Calculated properties

At the DFT (r2SCAN) level, epsilon-Cu₃Sn (space group No. 59) shows a density of 9.16 g/cm³, an energy above competing phases of 32 meV/atom, a cohesive energy of 3.70 eV/atom and a states at Fermi level of 0.26 per eV per atom. As measured, Cu3Sn (Pmmn) has a density of 8.9 g/cm³ (orthorhombic Cu3Ti type). At the DFT (r2SCAN) level, NaC₆ (space group No. 191) shows a density of 2.17 g/cm³, an energy above competing phases of 15 meV/atom, a cohesive energy of 6.67 eV/atom and a states at Fermi level of 0.23 per eV per atom. According to r2SCAN+U, Mg₄Mo₂O₉ (space group No. 15) has a density of 4.51 g/cm³ and an energy above competing phases of 41 meV/atom. At the LAK level, pseudocubic Si₃P₄ (space group No. 215) shows a density of 2.56 g/cm³ and an energy above competing phases of 49 meV/atom. According to DFT (r2SCAN), Ti₂₄N₃₁ (space group No. 12) has a density of 4.56 g/cm³, an energy above competing phases of 89 meV/atom, a cohesive energy of 6.39 eV/atom and a states at Fermi level of 0.13 per eV per atom. At the r2SCAN+rVV10 level, PbSn₂GeTe₄ (space group No. 160) shows a density of 6.86 g/cm³, an energy above competing phases of 23 meV/atom and a cohesive energy of 3.27 eV/atom. At the DFT (r2SCAN) level, NdYB₂N₄ (space group No. 1) shows a density of 5.52 g/cm³ and an energy above competing phases of 15 meV/atom. According to r2SCAN+rVV10, ordered Ba₀.₅Sr₀.₅Te₀.₅Se₀.₅ (space group No. 160) has a density of 4.91 g/cm³, an energy above competing phases of 39 meV/atom and a cohesive energy of 4.56 eV/atom. According to DFT (r2SCAN), Cd₂Au₂O₇ (space group No. 74) has a density of 9.11 g/cm³, an energy above competing phases of 149 meV/atom and a cohesive energy of 3.08 eV/atom. At the DFT (r2SCAN) level, Sc₂TaC₂Br (space group No. 164) shows a density of 7.09 g/cm³, an energy above competing phases of 33 meV/atom, a cohesive energy of 6.48 eV/atom and a states at Fermi level of 0.25 per eV per atom. At the DFT (r2SCAN) level, Sr2Ag(BO3)2 (space group C2/m) shows a density of 4.80 g/cm³, an energy above competing phases of 13 meV/atom and a cohesive energy of 5.76 eV/atom. According to DFT (r2SCAN), Na6WO4(O2)2 (space group Fd-3m) has a density of 2.93 g/cm³, an energy above competing phases of 294 meV/atom and a cohesive energy of 3.96 eV/atom.